Calculated properties

Calculations on MnCo2Pb [Fm-3m] with rSCAN yield a computed energy gap of 0.00 eV.
With hybrid DFT (HSE06), we obtain for Np [P4/nmm] (+1% (001) biaxial strain) a computed energy gap of 0.00 eV. In experiments on unstrained Np (β, P4/nmm), the band gap is 0 eV (metallic, no gap).
Calculations on monoclinic BaBiO3 [C2/m] (+3% uniaxial strain parallel to [001]) with LAK yield a computed energy gap of 0.66 eV.
With hybrid DFT (HSE06), we obtain for La2CoCuO6 [R-3] (remark: doubtful) a computed energy gap of 1.56 eV.
Calculations on SiC [P3m1] (biaxially strained by +2% in the (11-20) plane, cell otherwise fixed) with evGW0@r2SCAN yield a computed energy gap of 2.60 eV. Measurements on unstrained SiC (4H, P63mc) find a band gap of 3.26 eV (300 K).
With HISS, we obtain for NbGe2 [I4/mmm] (-1.5% (001) biaxial strain) a computed energy gap of 0.00 eV. When unstrained NbGe2 (CrSi2 type, P6222) is measured, the band gap is 0 eV (metallic, no gap).
Calculations on TiVF6 [I4/mmm] (lattice parameters set to ZrVF6 values) with DFT (r2SCAN) yield a computed energy gap of 0.73 eV.
With revPBE0, we obtain for HfZr2Pt4Bi4 [I-42m] (strained +3.38% in shear between [100] and [001]) a computed energy gap of 1.20 eV.
With vdW-DF-cx, we obtain for HfZr3Mo2Si4 [Amm2] a computed energy gap of 0.00 eV.
With hybrid DFT (HSE06), we obtain for W3VCrN5 [R3m] (at a pressure of 1.5 GPa) (remark: not the ground state) a computed energy gap of 0.00 eV.
Calculations on WAlO4 [C2/m] with vdW-DF2 yield a computed energy gap of 1.17 eV.
Calculations on SnGeSeTe [Pmmm] (at a pressure of 1 GPa) with hybrid DFT (HSE06) yield a computed energy gap of 0.00 eV.
With HSEsol, we obtain for Sc2In2Se3Te3 [Pm] (at a pressure of 4 GPa) a computed energy gap of 0.00 eV.
Calculations on C12H8AgN5O3 [C2] (at a pressure of 3 GPa) with HSE06+D3 yield a computed energy gap of 3.05 eV.
Calculations on CsAuSe2 [P4/mbm] (at a pressure of 0.5 GPa) with evGW0@r2SCAN yield a computed energy gap of 2.32 eV.
Calculations on C14H16Cu2N8S4 [P-1] (at a pressure of 1.5 GPa) with HSE06+D3(BJ) yield a computed energy gap of 2.12 eV.